Simulation summary

Task: estimate the r2SCAN meta-GGA result for GaIrSr₂ in Amm2, No. 38.
Answer: formation energy -0.45 eV/atom

Q: What does r2SCANh give for Cu2SiSe3 in Cc?
A: The formation energy is -0.41 eV/atom.

Task: estimate the r2SCANh result for O₃Rb₂V in Cmce, No. 64.
Answer: formation energy -2.32 eV/atom

Q: What does r2SCAN meta-GGA give for NSiTa₃ in Cmcm, No. 63?
A: The formation energy is -0.84 eV/atom.

Q: What does r2SCAN+rVV10 give for TbRhO3 in Pnma?
A: The formation energy is -2.52 eV/atom.

Q: What does HSE06 hybrid DFT give for AsCuGeSe in R3m, No. 160?
A: The formation energy is -0.22 eV/atom.

Q: What does r2SCAN meta-GGA give for Al₃Pt₄Sc₂ in Cmce, No. 64?
A: The formation energy is -1.21 eV/atom.

Task: estimate the HSE06 hybrid DFT result for Ba₂CaO₁₅Sr₂Ti₅ in Amm2, No. 38.
Answer: formation energy -3.24 eV/atom